DFT results

Ag₃Ti₂ (Cmcm) | DFT (r2SCAN) | net spin moment: 0.46 μ_B/atom
potassium trichloronickelate(II) (Pm-3m), in the KHgCl₃ lattice | DFT (PBEsol) | net spin moment: 0.37 μ_B/atom
MnCo2Pb (Fm-3m), -1.5% uniaxial strain along [001] | DFT (r2SCAN) | net spin moment: 1.38 μ_B/atom
TiHfF₆ (Fm-3m) | PBEsol+SOC | net spin moment: 0.25 μ_B/atom